DFT results

r²SCAN+rVV10 with HSE06 band edges run on AgP15 [P-1], Se on P's site, site 2i at 0.37 0.55 0.63, in the growth that favours it most finished: ΔEf(q = +1) with the Fermi energy at the VBM = -0.52 eV, ΔEf(q = 0) with the Fermi energy at the VBM = 0.59 eV, ΔEf(q = -1) with the Fermi energy at the VBM = 1.82 eV